Computed values

PBEsol (partly with r2SCAN force constants) + T-matrix and Boltzmann transport run on ZnInGaO₄ (#160), beryllium replacing zinc, charge-neutral defect, ordered configuration, averaged over crystal directions (remark: the same calculation in r2SCAN missed its lab check; the real, disordered material conducts heat much less well) finished: threshold defect concentration (lowering the lattice thermal conductivity at 300 K by 10%) = 1.1e+20 cm⁻³
r2SCAN+rVV10 run on amorphous SiO₂ with 4.1 OH/nm², band of the N-C stretch of CH2 bonded to C and N (mixed with the N-C stretch of CH3 bonded to N; skeletal bend at Hf bonded to two N and two O; 2 modes per cell) at the reacting site after the step O-H* + O-Hf(NEtMe)3* → (O)2Hf(NEtMe)2* + HNEtMe (earlier: Hf(NEtMe)4 binds at O-H and loses NEtMe as HNEtMe), A_cell = 1.5 nm² (remark: such values missed their lab check in r2SCAN+rVV10; one small patch, and a learned potential made the glass; the product may have lower forms) finished: harmonic wavenumber of the band's lowest mode = 1163 cm-1, harmonic wavenumber of the band's highest mode = 1181 cm-1, harmonic wavenumber (as seen by a field normal to the surface) = 1180 cm-1, harmonic wavenumber (as seen by a field parallel to the surface) = 1169 cm-1